Task: estimate the HSE06 ΔSCF on r2SCAN+rVV10 geometries result for an N atom (in Cl2H2HfN; bonded to 2 H and Hf; accepting an H bond from O) of the adsorbed product of the step O-HfCl3* + NH3 → O-HfCl2(NH2)* + HCl (earlier: HfCl4 binds at O-H and loses Cl as HCl) on SiO2(101) (α-cristobalite, single SiOH: 4.9 nm⁻²) (adsorbed at a surface density of 0.61 × 10¹⁴ per cm²) (remark: not checked against measurements; the product may have lower forms).
Answer: N 1s binding energy shift relative to N bonded to 3 H in gas-phase NH3 -1.58 eV

Q: What does r2SCAN+rVV10 give for W(CO)6 adsorbed on bare MgO(100) (coverage 0.71 per nm², intact)?
A: The closest bonding distance of adsorbate W to surface Mg is 3.40 Å, the closest bonding distance of adsorbate O to surface Mg is 2.10 Å, the closest bonding distance of adsorbate C to surface O is 1.41 Å, the largest change in tungsten-carbon bond length on adsorption is 0.227 Å and the largest change in carbon-oxygen bond length on adsorption is 0.096 Å.

Q: What does HSE06-D3(BJ)//r2SCAN+rVV10 give for the reaction Zn* + 2 F* + CO(g) → Zn vacancy + ZnF2(CO)(g) at a top Zn atom (originally bonded to 4 F and 1 O) on fluorinated w-ZnO(10-10) (11.9 F/nm²) (1.34 nm² supercell) (remark: not checked against measurements; the surface is metastable, as it has a lower form)?
A: The overall reaction energy, normalised to the number of atoms removed is 2.36 eV.

Q: What does DFT (r2SCAN) give for Ga-doped monoclinic ZrO2 (P21/c) with Ga on 6.25% of cation sites and charge-compensating vacancies on 1.56% of O sites (epitaxially strained to the (001) plane of the polar phase at +1% biaxial strain, in its own lowest-energy orientation, single Zr30Ga2O63 SQS) (remark: not checked against measurements)?
A: The short lattice constant of the pseudocubic cell is 5.112 Å, the intermediate edge length of the pseudocubic cell is 5.192 Å and the pseudocubic long-axis length is 5.333 Å.

Task: estimate the transition-state theory with Eckart tunneling on PBE0-D3(BJ)//ωB97X-D3(BJ) result for the gas-phase protolysis Zn(CH3)2 + HCOOH → Zn(HCOO)(CH3) + CH4 (remark: the same calculation in ωB97M-V missed its lab check on rates).
Answer: log10 k at 100 °C (high-pressure limit, k in cm³ molecule⁻¹ s⁻¹) -13.9, log10 k at 200 °C (high-pressure limit, k in cm³ molecule⁻¹ s⁻¹) -13.9, log10 k at 300 °C (high-pressure limit, k in cm³ molecule⁻¹ s⁻¹) -13.9 and log10 k at 400 °C (high-pressure limit, k in cm³ molecule⁻¹ s⁻¹) -13.9

Task: estimate the r2SCAN+rVV10 result for the etch step *AlF2 + *F → AlF3(g) (the Al is an adatom, and takes F from the terrace) on (110) RuAl with 9.0 F nm⁻² on its terrace (1.00 nm² supercell) (remark: other bonds change too; r2SCAN+rVV10's magnetism here may be an artefact).
Answer: ZPE(TS) − ZPE(IS), with IS the start of the reaction path -0.02 eV

Task: estimate the HSE06 ΔSCF on r2SCAN geometries result for an O atom (neighbours Ga at 1.81 Å (which has 4 O), In at 2.13 Å (6 O), In at 2.20 Å (5 O), In at 2.63 Å (5 O); 2.5 Å from the defect) at an O vacancy (charge 0; the missing O was bonded to 2 In and 1 Ga; nearest metals Ga at 1.5 Å, In at 1.8 Å, In at 2.4 Å, Zn at 3.2 Å and Zn at 3.2 Å) in a-InGaZnO4 (cooling rate 3 K/ps) (remark: not checked against measurements; a learned potential made the glass).
Answer: O 1s BE shift vs. mean O BE of the defect-free film 0.14 eV

Q: What does harmonic transition-state theory on RPBE//rev-vdW-DF2 give for Ta(CH3O)3* dissociation into Ta(CH3O)2* + CH3O* on the nitrogen-terminated (10-11) surface of ε-TaN?
A: The decadic logarithm of the forward rate coefficient in s⁻¹ at 200 °C is 8.1, the decadic logarithm of the forward rate coefficient in s⁻¹ at 300 °C is 9.0, the decadic logarithm of the forward rate coefficient in s⁻¹ at 400 °C is 9.6 and the log₁₀(k_−1/s⁻¹), reverse step, per site with θ = 1 for each reacting adsorbate, T = 300 °C is 4.4.